Simulation summary

transition-state theory on r2SCAN+rVV10 (no better than guessing on published processes) predicts that the initial uptake of WCl5 after the inhibitor aniline (100 Pa; a layer with a one-molecule gap in each cell wherever it stays) on bare W(110) versus amorphous SiO2 with 4.1 OH per nm² (precursor at 10 Pa) (remark: this method missed its lab check on sticking probabilities; first steps on ideal surfaces, not a film's selectivity; one patch of a glass that a learned potential made; the slab has a lower form; this approach missed its lab check on selectivity; uptake on W(110) may be too high) has a log10 of the uptake rate on W(110) over that on SiO2 (250 °C) of 0.1, a log10 of the uptake rate on W(110) over that on SiO2 (400 °C) of 0.7 and a log10 of the uptake rate on W(110) over that on SiO2 (550 °C) of 1.2.